Computed values

Formula	Space group	Case	Functional	Remark	Result
ZnNi2Ge	No. 225	(111) facet, terminated by a half layer of Ni over Zn and, on the other side, terminated by a half layer of Ni over Ge	r²SCAN	-	average surface energy 1.40 J/m^2; mean direction-averaged surface stress (tensile positive) 3.2 N/m
Heusler SnCuRh2	-	aluminum dissolved at low concentration	r²SCAN	it replaces Cu; with a chemical potential of -0.35 eV for the replaced atom	enthalpy of dissolution of the solute from its elemental form -2.34 eV
Rh4ScCa2As3	No. 115	(112) facet, terminated by As over Rh	r²SCAN	-	tensile surface stress τ averaged over in-plane directions 1.6 N/m
SnMn2Sr2O8	No. 12	(100) facet, terminated by Sr over 4 O	r2SCAN+U	-	outward displacement of the outermost Sr atoms relative to the slab centre -0.31 angstrom